Simulation summary

(001)-oriented SrRuO3/P4mm-PbTiO3/SrRuO3 heterostructure with RuO2-terminated electrodes under short-circuit boundary conditions, 17 cation planes thick, ending in PbO, cubic perovskite SrRuO3 strained to fit the film, abrupt single-domain model, with Ca in place of all the outermost cations at its top interface, polarized toward the top interface; r2SCAN+rVV10 (remark: not checked against measurements; sensitive to spin; a band edge is near the Fermi level in r2SCAN+rVV10, so carriers may spill into the film); electric displacement D at the film center: 60.7 μC/cm2
W(110)/wz-ZnO(0001)/W(110) heterostructure under short-circuit conditions, 8 cation planes thick, bcc W strained to fit the film, single domain; r2SCAN+rVV10 (remark: not checked against measurements; an interface reacted; sensitive to the k-mesh; a band edge is near the Fermi level in r2SCAN+rVV10, so carriers may spill into the film); electric displacement D at the film center: 86.3 μC/cm2